Simulation summary

* cubic Fe4MnSc [F-43m], Mo on the Fe site, doped with 3.12% molybdenum: DFT (r2SCAN) (remark: doubtful) electronic density of states near the Fermi level (within about 0.4 eV) 1.018 states/eV per atom, DOS spin polarization near EF -52.87 %, total magnetic moment per cell 96.5 μB, maximum local spin moment 3.814 μB
* orthorhombic B2TiW [Amm2], neutral Ti vacancy, 28-atom supercell: hybrid DFT (HSE06) electronic density of states near the Fermi level (within about 0.4 eV) 0.236 states/eV per atom
* V6SiC3 [P21/m]: DFT (PBEsol) electronic density of states near the Fermi level (within about 0.4 eV) 0.628 states/eV per atom
* orthorhombic Ni5Pt3 [Cmmm], Co on the Pt site (next to 8 Ni and 4 Pt), site fraction 1/12: DFT (PBEsol) electronic density of states near the Fermi level (within about 0.4 eV) 1.469 states/eV per atom, DOS spin polarization near EF -45.42 %, total magnetic moment per cell 18.93 μB, maximum local spin moment 1.948 μB
* tetragonal BaP2Pt2 [I4/mmm], neutral P self-interstitial, 25-atom supercell: r2SCAN-L electronic density of states near the Fermi level (within about 0.4 eV) 0.365 states/eV per atom
* cubic AsCu3S4 [P-43m]: LDA+SOC electronic density of states near the Fermi level (within about 0.4 eV) 0.396 states/eV per atom
* SnGe [Cm], Si substituting for Ge (site 4 of 4), 1 in 16: DFT (PBEsol) electronic density of states near the Fermi level (within about 0.4 eV) 0.162 states/eV per atom
* hexagonal Al3MnSi2Zr3 [P-62m], neutral Mn-on-Si antisite defect, 27-atom supercell: r2SCAN+rVV10 electronic density of states near the Fermi level (within about 0.4 eV) 0.621 states/eV per atom
* Ca3Hf2TaN6 [C2/m]: DFT (PBEsol) electronic density of states near the Fermi level (within about 0.4 eV) 0.151 states/eV per atom, isotropic shear modulus μ (Hill approximation) 146.4 GPa, modulus of elasticity (Hill average) 349.7 GPa, Voigt-Reuss-Hill Poisson ratio ν_VRH 0.194, polycrystalline longitudinal sound velocity 6.823 km s⁻¹, transverse elastic wave velocity in the polycrystal 4.202 km s⁻¹
* monoclinic Ag2AlMo12Pt [P2/m], neutral Mo-on-Ag antisite defect (site 2 of 2), 32-atom supercell: DFT (PBEsol) electronic density of states near the Fermi level (within about 0.4 eV) 0.774 states/eV per atom
* TiSiGe [Fdd2], neutral Ti vacancy, 36-atom cell: DFT (PBEsol) electronic density of states near the Fermi level (within about 0.4 eV) 0.429 states/eV per atom
* A15 niobium-germanium, Pb on the Ge site, site fraction 1/8: SCAN+rVV10 electronic density of states near the Fermi level (within about 0.4 eV) 1.010 states/eV per atom